DFT results

HSE run on ferroelectric orthorhombic HfO₂, tungsten substitutional on hafnium (W_{Hf}), charge -1, spin 3/2, about C1 symmetry, nucleus: O with 3 Hf at 2.03 to 2.12 Å, 2.79 Å from the atom with the most spin (remark: the electron may be partly the host's own) finished: p-orbital spin population in the atom's PAW sphere = 0.012 electrons
HSE run on alpha-Al₂O₃, chromium substitutional on aluminum (Cr_{Al}), charge -1, spin 2, about C1 symmetry, nucleus: O with 3 Al at 1.80 to 1.92 Å and 1 Cr at 2.20 Å, 2.2 Å from the atom with the most spin finished: p-orbital spin population in the atom's PAW sphere = 0.024 electrons
HSE run on wurtzite AlN [P63mc], Li on Al's site next to S on N's site, charge 0, spin 1/2, about Cs symmetry, nucleus: N with 4 Al at 1.89 to 1.90 Å, 2.88 Å from the atom with the most spin finished: p-orbital spin population in the atom's PAW sphere = 0.026 electrons